First-principles data

Within PBEsol (partly with r2SCAN force constants) + T-matrix and Boltzmann transport, a N_C center in 3C-SiC (charge +1, no free-carrier scattering, 1e20 defects/cm³) (remark: the same calculation in r2SCAN missed its lab check on dopants that give free carriers; the defect's scattering is probably a little low; the change in the bonds probably reaches beyond the atoms calculated) is found to have a LTC at 300 K with the defect modelled solely by changes in interatomic force constants of 465 W/m-K.